First-principles data

Task: estimate the r2SCAN result for CsCl-type titanium nickelide.
Answer: energy span of the middle 80% of the occupied nickel d-projected density of states 2.46 eV